First-principles data

compound & space group & theory & real part of the relative permittivity at 633 nm & optical dielectric constant (imaginary part, 633 nm) \\
\hline
MgPt4In3 & I4/mmm & r2SCAN & -10 & 11 \\
CaSc(BO3)2 & R-3 & r2SCAN & 1.7 & 1.3 \\
Sc4Cu2In5 & P2/m & r2SCAN & -3.0 & 17 \\
orthorhombic AuPd4Ni & Pmmm, No. 47 & r2SCAN & -12 & 20 \\
MgNi3B2 & P6422 & r2SCAN & -5.9 & 22 \\
Sc3Pd2PtIn3 & P-62m & r2SCAN & -4.6 & 25 \\
NaPtF6 & R-3 & r2SCAN & 4.3 & 0.27 \\
orthorhombic InCoSc & Cmcm, No. 63 & r2SCAN & 5.7 & 15 \\
Hf2MnAg & P4/mmm & r2SCAN & 5.7 & 18 \\
hexagonal InCuY & P-62m, No. 189 & r2SCAN & 1.8 & 16 \\
La4MgSn12 & Im-3m & r2SCAN & -12 & 21 \\
tetragonal CuRh2Ge & P4/mmm, No. 123 & r2SCAN & 3.6 & 20 \\
orthorhombic In2Au2Ag & Pmmn, No. 59 & r2SCAN & -12 & 11 \\
orthorhombic Sn3NiCa2 & Fmmm, No. 69 & r2SCAN & -0.03 & 17 \\
hexagonal CaSiB & P-6m2, No. 187 & r2SCAN & 2.5 & 4.5 \\
tetragonal AuPdCaGe & P4/nmm, No. 129 & r2SCAN & -0.58 & 11 \\
tetragonal Ru5VNb4 & P4/mmm, No. 123 & r2SCAN & 6.8 & 33 \\
tetragonal Rh9V2Mg & P4/mmm, No. 123 & r2SCAN & -21 & 55 \\
Sc8PTe4S3 & R-3m & r2SCAN & 3.2 & 15 \\
CaNi & P63/mmc & r²SCAN+rVV10 & -0.89 & 10 \\
Sn3SeS3 & P21/m & r²SCAN+rVV10 & 14 & 4.4 \\
rhombohedral NbTiC & R-3m, No. 166 & r2SCAN & 2.0 & 18 \\
rhombohedral Y2SbTe & R3m, No. 160 & r²SCAN+rVV10 & 6.3 & 5.9 \\
hexagonal In2Rh3Ba & P6/mmm, No. 191 & r2SCAN & -3.6 & 13 \\
tetragonal Ni4Mg5Y9 & P4/mmm, No. 123 & r2SCAN & -2.6 & 14 \\
tetragonal Al2Cu2PtNiTi2 & P-4m2, No. 115 & r2SCAN & 4.2 & 18 \\
MgInGa2 & Pmmn & r2SCAN & -40 & 26 \\
orthorhombic ZnHf2B2 & Cmmm, No. 65 & r2SCAN & 7.1 & 15 \\
tetragonal Rh9Nb2Sc & P4/mmm, No. 123 & r2SCAN & 1.0 & 44 \\
monoclinic Tl6Te3S & C2/m, No. 12 & r²SCAN+rVV10 & 19 & 18 \\
tetragonal Ni2TlS2 & I4/mmm, No. 139 & r2SCAN & 5.7 & 8.2 \\
tetragonal Ga2Ir2La & P4/nmm, No. 129 & r2SCAN & 0.57 & 23 \\